At the PBEsol level, Fe substituting for Mn in Mn2AlB2 MAB phase (Cmmm) (1 in 10) shows a mean density of states in a window of roughly ±0.4 eV centred on E_F of 0.565 states/eV per atom, a near-E_F spin polarization of 18.72 %, a total magnetic moment per cell of 4.765 μB and a maximum site-projected spin moment of 1.179 μB.